Calculated properties

wurtzite GaN [P63mc, #186], complex of a phosphorus atom occupying a nitrogen lattice site and a fluorine interstitial, charge state 0, total spin 1/2, point group approx. Cs by PBEsol on HSE06 geometries (remark: this charge is never the stable one) => total net spin on fluorine atoms 0.13 electrons, total net spin on gallium atoms 0.19 electrons, total net spin on nitrogen atoms 0.32 electrons, total net spin on phosphorus atoms 0.35 electrons
alpha-quartz SiO2 [P3221], F on O's site next to a vacancy of Si, charge -2, spin 1/2, about C1 symmetry by DD-PBE0 on HSE06 geometries (remark: HSE06, which gave the structure, may spread the hole too far) => total net spin on fluorine atoms 0.00 electrons, total net spin on oxygen atoms 0.99 electrons, total net spin on silicon atoms 0.01 electrons
InGaZnO4 [P2/m], Sn on Ga's site next to interstitial F, Ga and Zn ordered in rows, charge +1, spin 1/2, about Cs symmetry by DD-PBE0 on HSE06 geometries => total net spin on fluorine atoms 0.02 electrons, total net spin on gallium atoms -0.02 electrons, total net spin on indium atoms 0.00 electrons, total net spin on oxygen atoms 0.99 electrons, total net spin on tin atoms 0.00 electrons, total net spin on zinc atoms 0.01 electrons
bixbyite In2O3 [Ia-3, #206], complex of a fluorine atom occupying an oxygen lattice site and an indium monovacancy, q = -1, S = 1/2, 6-fold coordinated In site with a mean O–In distance of 2.19 Å, approximate C1 symmetry by r2SCAN on HSE06 geometries (remark: this charge is never the stable one) => total net spin on fluorine atoms 0.00 electrons, total net spin on indium atoms -0.02 electrons, total net spin on oxygen atoms 1.02 electrons